amorphous HfO₂ (6.7 OH/nm²), etch step *Hf + *OH + HF(g) + HF(g) → *Hf-F + HF(g) + H2O(g) (HF turning OH into H2O, with a second HF as the proton's relay), 1.19 nm² supercell; r2SCAN+rVV10 (remark: one patch of a glass that a learned potential made); zero-point contribution to E_coads of both molecules before reaction: 0.16 eV; ZPE correction to the reaction energy (separated reactants → separated products): 0.01 eV